Simulation summary

Task: estimate the PBEsol ΔSCF on HSE06 geometries result for a Si atom (bonded to 1 H at 1.46 Å, 2 O at 1.62 to 1.65 Å and 1 N at 1.72 Å; bonded to the added H; 1.8 Å into the amorphous SiO2 from the interface at the Si face (0001) of 4H-SiC) at an O vacancy with added H (charge 0; spin moment 1 μB; 1.6 Å into the amorphous SiO2 from the interface at the Si face (0001) of 4H-SiC) in a stack of nitrided SiO2 film on the polar 4H-SiC surfaces (remark: atoms' shifts narrowly missed their lab check; one small model of the interface; a lower structure may be missing; the frozen core made Si's shifts 12% too large in test molecules; includes this model's interface dipole).
Answer: Si 2p ΔBE (initial-state part, ref. mean BE inside 4H-SiC without the defect) 0.17 eV and final-state shift ΔE_final(Si 2p) vs. the mean line inside defect-free 4H-SiC 0.98 eV

Task: estimate the PBEsol ΔSCF on HSE06 geometries result for a Si atom (bonded to 3 Si at 2.35 to 2.37 Å and 1 Ge at 2.39 Å; 3.9 Å from the defect's centre; 7.3 Å into the Si0.75Ge0.25 from the Si0.75Ge0.25/SiO2 interface at the channel's upper face) at a Si vacancy (charge 0; spin moment 2 μB; 7.3 Å into the Si0.75Ge0.25 from the Si0.75Ge0.25/SiO2 interface at the channel's upper face) in a stack of HfO2/SiO2/strained-Si0.75Ge0.25(001) stack (Si in-plane lattice parameter) (remark: atoms' shifts narrowly missed their lab check; one small model of the interface; the alloy is an ordered stand-in; the frozen core made Si's shifts 12% too large in test molecules).
Answer: initial-state term of ΔEB(Si 2p) relative to the same atom in the defect-free model -0.10 eV and core-hole screening contribution to the Si 2p shift with respect to the same atom in the absence of the defect -0.06 eV